According to revTPSS, Pb4CdS4Te [I4/m] has a conduction-band effective mass of 0.23 mₑ.

According to DFT-r2SCAN, HgKN3O6 [#146] (remark: doubtful: two programs disagree under PBEsol) has a conduction-band effective mass of 0.57 mₑ.